DFT results

- MnP-type PtGe (010), 3.7 Å thick film: WC calculated electronic band gap 0.0 eV [experiment: bulk PtGe (B31, Pnma): band gap 0 eV (a metal, no gap)]